First-principles data

indium zinc oxide (amorphous, 1 In per 5 Zn), O atom (bonded to 1 In and 3 Zn; 3.24 Å from the defect) at interstitial H (charge +1; as a hydroxyl; nearest metals Zn at 2.3 Å, Zn at 2.4 Å, Zn at 2.5 Å, Zn at 2.5 Å and Zn at 2.8 Å); HSE06 on r2SCAN geometries (remark: such values missed their lab check; a learned potential made the glass); quadrupole coupling C_Q of ¹⁷O: -2.90 MHz
amorphous In-Ga oxide (In:Ga = 1:1), O atom (bonded to 2 In and 1 Ga; 2.98 Å from the defect) at an O vacancy (charge +2; the missing O was bonded to 1 In and 2 Ga; nearest metals Ga at 2.1 Å, In at 2.3 Å, Ga at 2.4 Å, Ga at 3.0 Å and In at 3.5 Å); LAK on r2SCAN geometries (remark: such values missed their lab check; a learned potential made the glass); quadrupole coupling C_Q of ¹⁷O: 5.00 MHz
amorphous 1:1:2 indium-gallium-zinc oxide, O atom (bonded to 1 In, 1 Ga and 1 Zn; 3.71 Å from the defect) at an O vacancy holding one H (charge +1; as H on metal; the missing O was bonded to 2 Ga and 1 Zn; nearest metals Ga at 1.8 Å, Zn at 2.2 Å, Ga at 2.9 Å, Zn at 3.1 Å and Zn at 3.2 Å); LAK on r2SCAN geometries (remark: such values missed their lab check; a learned potential made the glass; includes a lasting rearrangement of the glass); quadrupole coupling C_Q of ¹⁷O: 3.58 MHz
amorphous In-Zn oxide (In:Zn = 1:2), O atom (bonded to 1 In and 3 Zn; 2.73 Å from the defect) at interstitial H (charge -1; as H on metal; nearest metals Zn at 1.9 Å, In at 1.9 Å, Zn at 1.9 Å, Zn at 3.2 Å and Zn at 3.2 Å); LAK on r2SCAN geometries (remark: such values missed their lab check; a learned potential made the glass; usually not the lowest form at this charge; includes a lasting rearrangement of the glass); quadrupole coupling C_Q of ¹⁷O: 3.77 MHz
indium gallium oxide (amorphous, 1 In per 5 Ga), O atom (bonded to 3 Ga; 3.66 Å from the defect) at interstitial H (charge -1; as a hydroxyl; nearest metals Ga at 2.4 Å, Ga at 2.5 Å, In at 2.6 Å, Ga at 3.0 Å and Ga at 3.1 Å); HSE06 on r2SCAN geometries (remark: such values missed their lab check; a learned potential made the glass; metals trap two of the electrons, and in HSE06 such forms are almost never as stable as charge +1); quadrupole coupling C_Q of ¹⁷O: 5.57 MHz
amorphous 1:2:1 indium-gallium-zinc oxide, O atom (bonded to 1 Ga and 2 Zn; to 1 In, 1 Ga and 1 Zn without the defect; 3.05 Å from the defect) at an O vacancy (charge +2; the missing O was bonded to 1 In, 1 Ga and 1 Zn; nearest metals Ga at 1.9 Å, Zn at 2.1 Å, In at 3.0 Å, In at 3.1 Å and In at 3.4 Å); LAK on r2SCAN geometries (remark: such values missed their lab check; a learned potential made the glass; the structure isn't a minimum in HSE06; includes a lasting rearrangement of the glass); quadrupole coupling C_Q of ¹⁷O: 4.06 MHz
gallium zinc oxide (amorphous, 5 Ga per 1 Zn), O atom (bonded to 3 Ga; 3.22 Å from the defect) at an O vacancy (charge 0; the missing O was bonded to 3 Ga; nearest metals Ga at 1.2 Å, Ga at 1.7 Å, Ga at 2.6 Å, Ga at 3.1 Å and Ga at 3.1 Å); LAK on r2SCAN geometries (remark: such values missed their lab check; a learned potential made the glass; includes a lasting rearrangement of the glass); quadrupole coupling C_Q of ¹⁷O: 5.35 MHz
indium gallium oxide (amorphous, 2 In per 1 Ga), O atom (bonded to 4 In; 3.44 Å from the defect) at an O vacancy holding one H (charge +1; as H on metal; the missing O was bonded to 1 In and 2 Ga; nearest metals Ga at 1.9 Å, Ga at 2.5 Å, In at 2.6 Å, In at 2.9 Å and Ga at 3.6 Å); DFT-r2SCAN (remark: such values missed their lab check; a learned potential made the glass); quadrupole coupling C_Q of ¹⁷O: 3.15 MHz; field-gradient asymmetry η: 0.74